First-principles data

ZrCoGe [Pnma, no. 62] was studied in r2SCAN+rVV10, where its density of electronic states g(E) within roughly 0.4 eV on either side of the Fermi level equals 0.664 states/eV per atom.

Ca3Ni2Ga4 [C2/m] was studied in GGA-PBEsol, where its formation enthalpy equals -0.5 eV/atom.

the Ti2Si (10-10) surface [P-62m, no. 189] (11.8 Å thick layer) was studied in LDA, where its theoretical bandgap equals 0.0 eV.

Within SOGGA, Sc2Ni2Si [Immm, no. 71] is found to have a density of electronic states g(E) within roughly 0.2 eV on either side of the Fermi level of 0.805 states/eV per atom.